Simulation summary

With BEEF-vdW on rev-vdW-DF2 geometries, we obtain for an ordered monolayer of the thiol C11H24OS (R-SH → RS* + ½ H2, R = 11-hydroxyundecyl) on bare Cu(111) (3.64 molecules per nm², 1 per cell) (remark: this kind of calculation missed its lab check; without the metal adatoms that real thiolates bind; such changes were mostly too negative) a coating-induced work function change of -1.04 eV. Calculations on an ordered monolayer of the phosphonic acid C8H19O3P (R-PO(OH)2 → RPO3H* + H*, R = octyl, H* on a surface anion) on bare α-Al2O3(0001) (2.56 molecules per nm², 1 per cell) with BEEF-vdW on rev-vdW-DF2 geometries (remark: this kind of calculation missed its lab check; such changes were mostly too negative; protons moved, so the layer isn't quite the equation's product; includes a rearrangement of the surface) yield a work function shift ΔΦ on coating (vacuum-level step, excluding band bending) of -0.29 eV. With rev-vdW-DF2, we obtain for an ordered monolayer of the alkyne C6H10 (Si-H* + R-C≡CH → Si-CH=CHR*, R = butyl) on Si(111), with one H on each top Si atom (5.21 molecules per nm², 2 per cell) (remark: this kind of calculation missed its lab check; such changes were mostly too negative) a work function shift ΔΦ on coating (vacuum-level step, excluding band bending) of -1.14 eV. Calculations on an ordered monolayer of the thiol C8H18S (R-SH → RS* + ½ H2, R = octyl) on Ag(111) (clean surface) (4.63 molecules per nm², 1 per cell) with BEEF-vdW on rev-vdW-DF2 geometries (remark: this kind of calculation missed its lab check; without the metal adatoms that real thiolates bind; such changes were mostly too negative) yield a coating-induced work function change of -0.35 eV. With r2SCAN+rVV10 on rev-vdW-DF2 geometries, we obtain for an ordered monolayer of the thiol C4H10S (R-SH → RS* + H*, R = butyl, H* on a surface anion) on bare rutile SnO2(110) (3.11 molecules per nm², 2 per cell) (remark: this kind of calculation missed its lab check; sensitive to the slab's thickness; such changes were mostly too negative) a work function shift ΔΦ on coating (vacuum-level step, excluding band bending) of -1.37 eV. Calculations on an ordered monolayer of the carboxylic acid C9H18O2 (R-COOH → RCOO* + H*, R = octyl, H* on a surface anion) on clean anatase TiO2(101) surface (2.58 molecules per nm², 1 per cell) with rev-vdW-DF2 (remark: this kind of calculation missed its lab check; such changes were mostly too negative) yield a work function shift ΔΦ on coating (vacuum-level step, excluding band bending) of -1.35 eV. With optB88-vdW on rev-vdW-DF2 geometries, we obtain for an ordered monolayer of the thiol C11H25NS (R-SH → RS* + ½ H2, R = 11-aminoundecyl) on Au(111) (clean surface) (4.58 molecules per nm², 1 per cell) (remark: this kind of calculation missed its lab check; without the metal adatoms that real thiolates bind; such changes were mostly too negative; noisy by about 0.05 eV; without the herringbone reconstruction) a coating-induced work function change of -1.93 eV. With rev-vdW-DF2, we obtain for an ordered monolayer of the sulfonic acid C8H18O3S (R-SO3H → RSO3* + H*, R = octyl, H* on a surface anion) on bare monoclinic WO3(001) substrate (1.84 molecules per nm², 1 per cell) (remark: this kind of calculation missed its lab check; such changes were mostly too negative; protons moved, so the layer isn't quite the equation's product) a work function shift ΔΦ on coating (vacuum-level step, excluding band bending) of -0.75 eV. With optB88-vdW on rev-vdW-DF2 geometries, we obtain for an ordered monolayer of the phosphonic acid C6H6F9O3P (R-PO(OH)2 → RPO3H* + H*, R = 1H,1H,2H,2H-perfluorohexyl, H* on a surface anion) on bare Cu2O(111) (1.61 molecules per nm², 1 per cell) (remark: this kind of calculation missed its lab check; such changes were mostly too negative; a non-stoichiometric surface may be more stable; protons moved, so the layer isn't quite the equation's product; includes a rearrangement of the surface) a work function shift ΔΦ on coating (vacuum-level step, excluding band bending) of -0.89 eV. Calculations on an ordered monolayer of the phosphonic acid C4H11O3P (R-PO(OH)2 → RPO3H* + ½ H2, R = butyl) on W(110) (clean surface) (4.04 molecules per nm², 2 per cell) with optB88-vdW on rev-vdW-DF2 geometries (remark: this kind of calculation missed its lab check; such changes were mostly too negative; noisy by about 0.05 eV) yield a coating-induced work function change of -2.93 eV. Calculations on an ordered monolayer of the phosphonic acid C12H27O3P (R-PO(OH)2 → RPO3H* + ½ H2, R = dodecyl) on bare Co(0001) (4.76 molecules per nm², 1 per cell) with rev-vdW-DF2 (remark: this kind of calculation missed its lab check; such changes were mostly too negative) yield a coating-induced work function change of -1.60 eV. With rev-vdW-DF2, we obtain for an ordered monolayer of the sulfonic acid C12H26O3S (R-SO3H → RSO3* + ½ H2, R = dodecyl) on Ru(0001) (clean surface) (4.54 molecules per nm², 2 per cell) (remark: this kind of calculation missed its lab check; such changes were mostly too negative) a coating-induced work function change of -3.05 eV. With r2SCAN+rVV10 on rev-vdW-DF2 geometries, we obtain for an ordered monolayer of the carboxylic acid C11H5F17O2 (R-COOH → RCOO* + ½ H2, R = 1H,1H,2H,2H-perfluorodecyl) on bare TiN(100) surface (3.2 molecules per nm², 2 per cell) (remark: this kind of calculation missed its lab check; such changes were mostly too negative) a coating-induced work function change of 2.15 eV. Calculations on an ordered monolayer of the thiol C18H38S (R-SH → RS* + ½ H2, R = octadecyl) on Mo(110) (clean surface) (4.77 molecules per nm², 1 per cell) with BEEF-vdW on rev-vdW-DF2 geometries (remark: this kind of calculation missed its lab check; such changes were mostly too negative) yield a coating-induced work function change of -1.79 eV. With r2SCAN+rVV10 on rev-vdW-DF2 geometries, we obtain for an ordered monolayer of the thiol C12H26S (R-SH → RS* + H*, R = dodecyl, H* on a surface anion) on bare monoclinic HfO2(-111) substrate (4.58 molecules per nm², 2 per cell) (remark: this kind of calculation missed its lab check; such changes were mostly too negative; protons moved, so the layer isn't quite the equation's product) a work function shift ΔΦ on coating (vacuum-level step, excluding band bending) of -0.67 eV. Calculations on an ordered monolayer of the thiol C10H5F17S (R-SH → RS* + H*, R = 1H,1H,2H,2H-perfluorodecyl, H* on a surface anion) on bare wurtzite ZnO(10-10) (2.39 molecules per nm², 2 per cell) with r2SCAN+rVV10 on rev-vdW-DF2 geometries (remark: this kind of calculation missed its lab check; such changes were mostly too negative) yield a work function shift ΔΦ on coating (vacuum-level step, excluding band bending) of -0.21 eV. Calculations on an ordered monolayer of the thiol C12H26S (R-SH → RS* + ½ H2, R = dodecyl) on Rh(111) (clean surface) (5.36 molecules per nm², 1 per cell) with BEEF-vdW on rev-vdW-DF2 geometries (remark: this kind of calculation missed its lab check; such changes were mostly too negative) yield a coating-induced work function change of -1.81 eV. Calculations on an ordered monolayer of the phosphonic acid C8H19O3P (R-PO(OH)2 → RPO3H* + H*, R = octyl, H* on a surface anion) on bare monoclinic ZrO2(-111) (2.25 molecules per nm², 1 per cell) with rev-vdW-DF2 (remark: this kind of calculation missed its lab check; such changes were mostly too negative; protons moved, so the layer isn't quite the equation's product) yield a work function shift ΔΦ on coating (vacuum-level step, excluding band bending) of -1.10 eV.